Computed values

Within r2SCAN+rVV10, a parallel bilayer of boron phosphide in Ab Bc stacking (registry given bottom first, anions in caps) (remark: not checked against measurements) is found to have an electrostatic potential jump from the vacuum below to the vacuum above of 135.6 mV, an avg. ESP at upper-layer atoms minus avg. ESP at lower-layer atoms of 131.9 mV and an areal density of electrons transferred from the bottom to the top layer of -4.47 ×10¹² cm⁻².

SnSSe/ZrS2 heterobilayer (top/bottom) in AbC/CaB stacking, upper layer Se-Sn-S bottom to top (site order bottom to top, uppercase = anion, coherently strained layers) was studied in HSE06-D3(BJ) on r2SCAN+rVV10 geometries (remark: not checked against measurements), where its electrostatic potential jump from the vacuum below to the vacuum above equals -243.5 mV.

Within HSE06-D3(BJ) on r2SCAN+rVV10 geometries, a bilayer of SnSSe (S-Sn-Se from the bottom) midway between AbC AbC and AbC BcA stacking (registry given bottom first, anions in caps) (remark: not checked against measurements) is found to have an electrostatic potential jump from the vacuum below to the vacuum above of 609.8 mV.

a bilayer of GaSe-type GaInSe2 (Se-In-Ga-Se from the bottom) on ZrSe2 in AbC CbbC stacking (site order bottom to top, uppercase = anion, coherently strained layers) was studied in optB86b-vdW (remark: not checked against measurements), where its electrostatic potential jump from the vacuum below to the vacuum above equals 367.1 mV.